First-principles data

Compound  Symmetry  Case  Functional  Result
MnP-type NiSi  -  -1.2% biaxial strain in the (001) plane  DFT (PBEsol)  first-shell Ni bond distance (max.) 2.672 Å; out-of-plane strain ε⊥ for the (001) orientation 1.394 %
orthorhombic Fe2CoNi  Pmm2  -  DFT (PBEsol)  first-shell Ni bond distance (max.) 2.502 Å
orthorhombic Ni2GaBi  Pmn21  -  DFT (PBE)  first-shell Ni bond distance (max.) 3.026 Å
Pt2NiCu3  Cm  -2% biaxial strain in the (001) plane  DFT (PBEsol)  first-shell Ni bond distance (max.) 2.830 Å; out-of-plane strain ε⊥ for the (001) orientation 1.609 %
monoclinic Ni4In3Al3  P2/m  +1.2% uniaxial strain along [100]  DFT (PBE)  first-shell Ni bond distance (max.) 2.821 Å; average lateral strain -0.303 %
monoclinic Mn2Fe3Ni5  P2/m  -1.5% biaxial strain in the (001) plane  DFT (PBE)  first-shell Ni bond distance (max.) 2.565 Å; out-of-plane strain ε⊥ for the (001) orientation 1.224 %
monoclinic Pt2Ni2GeSi3  Pm  -1.6% biaxial strain in the (010) plane  DFT (PBEsol)  first-shell Ni bond distance (max.) 2.858 Å; out-of-plane strain ε⊥ for the (010) orientation 1.920 %
monoclinic NiPS3  C2/m  +0.75% biaxial strain in the (001) plane  rVV10  first-shell Ni bond distance (max.) 2.476 Å; out-of-plane strain ε⊥ for the (001) orientation -0.350 %
monoclinic Pd2Ni6GeSi7  Pm  -1.5% uniaxial strain along [010]  DFT (PBEsol)  first-shell Ni bond distance (max.) 2.855 Å; average lateral strain 0.648 %
orthorhombic Fe5Ni3  C222  +1% biaxial strain in the (001) plane  DFT (PBEsol)  first-shell Ni bond distance (max.) 2.522 Å; out-of-plane strain ε⊥ for the (001) orientation -0.707 %
monoclinic TiPt2NiSi4  Pm  +2% biaxial strain in the (010) plane  DFT (PBEsol)  first-shell Ni bond distance (max.) 2.476 Å; out-of-plane strain ε⊥ for the (010) orientation -2.939 %
monoclinic Ag4CuNiSn2  Pm  -1.2% biaxial strain in the (001) plane  DFT (PBE)  first-shell Ni bond distance (max.) 3.224 Å; out-of-plane strain ε⊥ for the (001) orientation 1.895 %
B33 ZrNi  Cmcm  -1.6% biaxial strain in the (001) plane  r2SCAN meta-GGA  first-shell Ni bond distance (max.) 2.739 Å; out-of-plane strain ε⊥ for the (001) orientation 1.851 %
orthorhombic Fe5Ni  Cmmm  -1% uniaxial strain along [100]  DFT (PBEsol)  first-shell Ni bond distance (max.) 2.411 Å; average lateral strain 0.420 %
orthorhombic Mn2Fe2PdNi3  Pmmm  +1.5% uniaxial strain along [010]  DFT (PBE)  first-shell Ni bond distance (max.) 2.702 Å; average lateral strain -0.527 %
Ni2GeSi  Pmm2  +2% biaxial strain in the (001) plane  DFT (PBEsol)  first-shell Ni bond distance (max.) 2.724 Å; out-of-plane strain ε⊥ for the (001) orientation -1.365 %